First-principles data

- rhombohedral Al5PAs3Sb in R3m: PBE theoretical energy band gap 0.56 eV
- cubic Ti2C: PBEsol density of states within about 0.4 eV of the Fermi energy 0.543 states/eV per atom
- RhCoPtAl3 in P4mm, neutral Rh-on-Pt antisite, 24-atom cell, from the pure elements: PBE ΔEf -0.32 eV
- orthorhombic Al4P3As in Amm2, neutral aluminum antisite on the arsenic site, -1% biaxial strain in the (001) plane, 32-atom supercell: revPBE (remark: doubtful) net μ_spin per cell 0.458 μB, maximum local spin moment 0.044 μB
- monoclinic MoAg in P21/m: PBEsol polycrystalline shear wave velocity 2.517 km/s, elastic-constant Debye temperature TD 333.7 K
- DyPtBi in F-43m: PBEsol average volume per atom 24.7 Å^3/atom
- HfSeTe, sheet: PBEsol E_vac − EF 4.81 eV
- trigonal Pd6Si2Ge in P3, neutral silicon vacancy (site 1 of 2), 27 atoms per supercell: PBEsol density of states within about 0.4 eV of the Fermi energy 0.345 states/eV per atom
- GaVS4 in Cmcm, (110) surface, 11.3 Å film: PBEsol ionization potential 4.53 eV
- AlWMo in I4mm, (100) surface, 4.8 Å film: r2SCAN E_vac − EF 3.92 eV
- Mo2SeSTe2, 2D slab: PBE (remark: doubtful) E_vac − E_CBM 4.51 eV
- monoclinic Mn2IrPt(001) in C2/m, d_slab = 4.3 Å: PET-OMat-S (machine-learned potential) (remark: not the ground state) surface energy 1.70 J/m^2
- cubic Mg3Bi in Pm-3m: PBEsol+D3(BJ) density of states within about 0.2 eV of the Fermi energy 0.375 states/eV per atom, average Fermi velocity 10.31 10⁵ m/s
- tetragonal Ag3Al4 in I4/mmm: r2SCAN+D3(BJ)-ATM density of states within about 0.4 eV of the Fermi energy 0.287 states/eV per atom
- monoclinic Ga4PAs2Sb(010) in Cm, d_slab = 6.2 Å: PBE surface energy 0.55 J/m^2
- rhombohedral In7Te10 in R32, antimony substituting for tellurium (site 2 of 5), 1 of 20 replaced: AM05 (remark: doubtful: it includes the strain energy of another functional's geometry) substitutional energy 0.73 eV
- orthorhombic PbSnTe2 in Cmmm, neutral lead antisite on the tin site, 32-atom supercell under -1% (110) biaxial strain ({100} of the parent cubic lattice), pure-element chemical potentials: PBEsol ΔEf -0.16 eV
- trigonal GaBNSb in P3m1: PBEsol cell length a 3.446 Å, c-axis length 5.833 Å, mass density 5.986 g cm⁻³, nearest-neighbor distance averaged over all atoms 1.856 Å, closest atom–atom distance 1.555 Å
- TaMoS4 in Cm, sheet, 2 layers: rev-vdW-DF2 density of states within about 0.2 eV of the Fermi energy 0.467 states/eV per atom
- double perovskite Ba2ScNbO6 in Fm-3m, titanium substituting for niobium, 1 of 4 replaced: r2SCAN cell length a 8.231 Å, mean dopant–neighbour distance over the 6 closest atoms 1.993 Å, relative change in mean atomic volume -0.500 %
- monoclinic SnPtS4 in C2/m, 2D slab, 1L: r2SCAN+D3(BJ) nearest-neighbor distance averaged over all atoms 2.423 Å, geometric thickness (center to center of the outermost atoms) 2.806 Å, cell length a 3.594 Å, lattice constant b 6.206 Å
- ZrVCoSi2 in I-4m2: PBEsol cell length a 3.721 Å, c-axis length 10.35 Å
- MoS2, chlorine substituting for sulfur in a sheet, 7.14% Cl-doped: r2SCAN net μ_spin per cell 1 μB, maximum local spin moment 0.319 μB
- AlBCO in P3m1: LDA (remark: doubtful: it includes the strain energy of another functional's geometry) ΔEf -1.25 eV per atom